Within r2SCAN+rVV10, the short-circuited Rh/PbZr0.5Ti0.5O3/Rh heterostructure (tetragonal P4mm film, all layers (001)-oriented) (17 cation planes, (Zr,Ti)O2 outer planes, ordered alloy, electrodes of fcc Rh strained to the film lattice, abrupt interfaces and one polar domain) (remark: not checked against measurements; the electrode is strained by up to 6.0%) is found to have a normalized out-of-plane polarization P/P_bulk in the middle of the film of 92 %.